Simulation summary

PtAgBi$_2$ in P$\bar{3}$m1, (10$\bar{1}$0) surface, film thickness 11.5 Å by HSE06 => theoretical band gap E$_g$ 0.00 eV
Ti$_2$MoAl, (110)-oriented film, with a thickness of about 14 Å by HSE06 => theoretical band gap E$_g$ 0.00 eV